According to PBEsol, Pt2Si (space group I4/mmm) (+2% uniaxial strain along [001]) has a ρλ perpendicular to the c-axis of 16.83 10⁻¹⁶ Ω m², an out-of-plane (c-axis) ρλ product of 6.453 10⁻¹⁶ Ω m², a ΔE vs. the undeformed cell of 3.437 meV/atom and a uniaxial tensile stress (negative in compression) of 3.591 GPa. According to PBEsol, W2Ir3Zn (space group P4/mmm) has a ρλ perpendicular to the c-axis of 7.652 10⁻¹⁶ Ω m², an out-of-plane (c-axis) ρλ product of 12.22 10⁻¹⁶ Ω m², a VRH Poisson's ratio of 0.271, an isotropic aggregate V_P of 5.140 km s⁻¹, an aggregate shear-wave velocity V_S of 2.880 km s⁻¹ and an elastic-constant Debye temperature T_D of 392.8 K. According to LDA, WRh (space group P4/mmm) has a ρλ perpendicular to the c-axis of 7.116 10⁻¹⁶ Ω m², an out-of-plane (c-axis) ρλ product of 8.198 10⁻¹⁶ Ω m², an arithmetic mean of the Voigt and Reuss shear moduli of 179.5 GPa, a VRH-averaged elastic modulus E of 459.1 GPa, an elastic tensor component C11 of 686.1 GPa and an elastic tensor component C12 of 120.9 GPa. According to PBEsol, YSc2Ni3 (space group P4/mmm) has a ρλ perpendicular to the c-axis of 7.887 10⁻¹⁶ Ω m², an out-of-plane (c-axis) ρλ product of 8.548 10⁻¹⁶ Ω m², a VRH Poisson's ratio of 0.324, an isotropic aggregate V_P of 5.264 km s⁻¹, an aggregate shear-wave velocity V_S of 2.684 km s⁻¹ and an elastic-constant Debye temperature T_D of 353.3 K. According to LDA, Zn3Al (space group I4/mmm) has a ρλ perpendicular to the c-axis of 5.868 10⁻¹⁶ Ω m² and an out-of-plane (c-axis) ρλ product of 5.980 10⁻¹⁶ Ω m². According to PBEsol, YRu2Ga2C (space group P4/mmm) has a ρλ perpendicular to the c-axis of 12.87 10⁻¹⁶ Ω m², an out-of-plane (c-axis) ρλ product of 12.30 10⁻¹⁶ Ω m², a VRH Poisson's ratio of 0.268, an isotropic aggregate V_P of 6.135 km s⁻¹, an aggregate shear-wave velocity V_S of 3.452 km s⁻¹ and an elastic-constant Debye temperature T_D of 464.0 K. At the PBEsol level, Mo3W2Ru (space group P4/mmm) shows a ρλ perpendicular to the c-axis of 7.315 10⁻¹⁶ Ω m², an out-of-plane (c-axis) ρλ product of 10.65 10⁻¹⁶ Ω m², a VRH Poisson's ratio of 0.327, an isotropic aggregate V_P of 5.721 km s⁻¹, an aggregate shear-wave velocity V_S of 2.902 km s⁻¹ and an elastic-constant Debye temperature T_D of 390.8 K. According to PBEsol, TiW3 (space group P4/mmm) has a ρλ perpendicular to the c-axis of 6.697 10⁻¹⁶ Ω m² and an out-of-plane (c-axis) ρλ product of 7.477 10⁻¹⁶ Ω m². According to PBEsol, hcp Cd (remark: doubtful: it relaxed to a cell whose proportions differ from the given one's by over 8%) has a ρλ perpendicular to the c-axis of 11.57 10⁻¹⁶ Ω m² and an out-of-plane (c-axis) ρλ product of 9.451 10⁻¹⁶ Ω m². According to r2SCAN, PtAg (space group P-3m1) (on the lattice of AuAg) has a ρλ perpendicular to the c-axis of 7.221 10⁻¹⁶ Ω m² and an out-of-plane (c-axis) ρλ product of 18.21 10⁻¹⁶ Ω m². At the r2SCAN level, WCu (space group P63/mmc) shows a ρλ perpendicular to the c-axis of 9.193 10⁻¹⁶ Ω m² and an out-of-plane (c-axis) ρλ product of 6.944 10⁻¹⁶ Ω m². According to PBEsol, Ni3In2Au (space group P6/mmm) has a ρλ perpendicular to the c-axis of 11.50 10⁻¹⁶ Ω m², an out-of-plane (c-axis) ρλ product of 7.712 10⁻¹⁶ Ω m², a VRH Poisson's ratio of 0.339, an isotropic aggregate V_P of 4.312 km s⁻¹, an aggregate shear-wave velocity V_S of 2.127 km s⁻¹ and an elastic-constant Debye temperature T_D of 280.3 K.